Compound, Symmetry, System, Method, Remark, Formation energy [eV]
TiNb2As, P1, "neutral Ti vacancy, 32-atom cell, from the pure elements", PET-OMat-S (machine-learned potential), -, 2.5
monoclinic Zr3Pd3NiAs4, Pm, "neutral Ni(Zr) center (next to 5 As, 1 Ni and 4 Pd), 33-atom cell, chemical potentials of the pure elements", r²SCAN, -, 3.2
monoclinic Cd7HgSe7Te, Cm, "neutral Vac(Se) center (site 5 of 7), 32-atom cell, chemical potentials of the pure elements", r2SCAN+rVV10, doubtful: it includes the strain energy of another functional's geometry, 3.1
NbSn2S6, -, "neutral Vac(Nb) center in a sheet, 36-atom cell, chemical potentials of the pure elements", GGA-PBEsol, -, 7.3
hexagonal ScZrCu4Ga2, P-6m2, "neutral Sc(Ga) center, 32-atom cell, chemical potentials of the pure elements", r²SCAN, -, 1.3
hexagonal Cd3S2Se, P6_3mc, "neutral F(i) center, 36-atom cell, chemical potentials of the pure elements", PBEsol+D3(BJ), doubtful: it includes the strain energy of another functional's geometry, -1.7
rhombohedral Sc2GeSe, R-3m, "neutral Vac(Se) center, 28-atom cell, chemical potentials of the pure elements", HSE06, doubtful: it includes the strain energy of another functional's geometry, 4.6
tetragonal ScCoBN, P4/nmm, "neutral Co(Sc) center, 32-atom cell, chemical potentials of the pure elements", HSE06, doubtful: it includes the strain energy of another functional's geometry, 3.5
monoclinic Al6NP4As, Pm, "neutral N(P) center (site 1 of 4), 24-atom cell, chemical potentials of the pure elements", GGA-PBEsol, -, 0.1
monoclinic Rb3VCO8, Cm, "neutral Va(O) center (site 5 of 6), 26-atom cell, chemical potentials of the pure elements", LAK, doubtful: it includes the strain energy of another functional's geometry, 0.1
monoclinic HfSbSe4, C2/m, "neutral Vac(Hf) center, 36-atom cell, chemical potentials of the pure elements", MACE-MPA-0 (machine-learned potential), doubtful: it includes the strain energy of another functional's geometry, 6.2
rutile hafnium dioxide, P4_2/mnm, "neutral Vac(Hf) center, Hf-rich case, periodic cell with 24 atoms", MACE-MPA-0 (machine-learned potential), -, 16.7
trigonal Zr6MnSi2, P31m, "neutral Mn(i) center, 27-atom cell, chemical potentials of the pure elements", GGA-PBEsol, -, 1.7
tetragonal ordered Ge0.125Si0.875, P-4m2, "neutral Ge(i) center, Ge-rich case, periodic cell with 64 atoms", LAK, doubtful: it includes the strain energy of another functional's geometry, 5.3
hexagonal MgLaPd, P-62m, "neutral La(Mg) center, 27-atom cell, chemical potentials of the pure elements", GGA-PBEsol, -, 0.7
cubic MgYIr4, F-43m, "neutral Y(Ir) center, 24-atom cell, chemical potentials of the pure elements", SevenNet-0 (machine-learned potential), -, 0.6
rhombohedral Ba4PtO6, R-3c, "neutral Ba(i) center, 44-atom cell, chemical potentials of the pure elements", MACE-MPA-0 (machine-learned potential), -, 2.6
tetragonal Mg3Cd2ZnTe6, P-4m2, "neutral Zn(Mg) center (site 2 of 2), 48-atom cell, chemical potentials of the pure elements", r2SCAN+rVV10, -, 1.0
tetragonal SrNiSnGe2, I4mm, "neutral Vac(Sn) center, 25-atom cell, chemical potentials of the pure elements", r²SCAN, -, 1.1
trigonal YScSe2, P-3m1, "neutral Sc(Se) center, 36-atom cell, chemical potentials of the pure elements", TM, doubtful: it includes the strain energy of another functional's geometry, 7.0
Ga6P3As2Sb, Pm, "neutral Ga vacancy (site 3 of 6), 24-atom cell, from the pure elements", r2SCAN+D3(BJ), -, 3.2
Zr2Ta3Si4, P21/c, "neutral Si vacancy (next to 1 Si, 5 Ta and 3 Zr), 36-atom cell, from the pure elements", r2SCAN+rVV10, -, 2.9
orthorhombic Mg5MnPt6, Immm, "neutral Vac(Pt) center (next to 7 Mg, 1 Mn and 4 Pt), 24-atom cell, chemical potentials of the pure elements", optB86b-vdW, doubtful: it includes the strain energy of another functional's geometry, 2.1
tetragonal MgTaRh2, I4/mmm, "neutral Vac(Rh) center, 32-atom cell, chemical potentials of the pure elements", HSE06, doubtful: it includes the strain energy of another functional's geometry, 3.1